Within r2SCAN, In9Mg2Ca3 [Immm, orthorhombic] is found to have a n(In 5s) per atom summed over filled states of 1.2, an In 5s-band center vs. E_F (occupied states) of -5.87 eV, a n(In 5p) per atom summed over filled states of 2.5 and an In 5p-band center vs. E_F (occupied states) of -2.91 eV. Within r²SCAN+rVV10, C10H11NO3S [P-1] is found to have a n(C 2p) per atom summed over filled states of 2.9, a DOS-weighted average of E − E_VBM over occupied C 2p states of -4.25 eV, a n(H 1s) per atom summed over filled states of 0.7, a DOS-weighted average of E − E_VBM over occupied H 1s states of -4.83 eV, a n(O 2p) per atom summed over filled states of 4.6 and a DOS-weighted average of E − E_VBM over occupied O 2p states of -3.30 eV. IrNiZrHf [F-43m, cubic] was studied in r2SCAN, where its n(Ir 5d) per atom summed over filled states equals 7.9 and its Ir 5d-band center vs. E_F (occupied states) equals -3.78 eV. SnNaSbBr6 [P42nm, tetragonal] was studied in r²SCAN+rVV10, where its n(Sn 5s) per atom summed over filled states equals 1.9, its DOS-weighted average of E − E_VBM over occupied Sn 5s states equals -5.27 eV, its n(Sn 5p) per atom summed over filled states equals 1.4, its n(Sb 5s) per atom summed over filled states equals 2.0, its DOS-weighted average of E − E_VBM over occupied Sb 5s states equals -8.23 eV and its n(Sb 5p) per atom summed over filled states equals 2.1.